Calculated properties

When SrCaRu<sub>2</sub>O<sub>6</sub> (I-42m) (at 12 gigapascals) is calculated with DFT (PBE), the density of states within about 0.2 eV of the Fermi energy is 0.596 states/eV per atom, the spin polarization P close to the Fermi level is -16.90 % and the maximum local spin moment is 0.998 μ_B.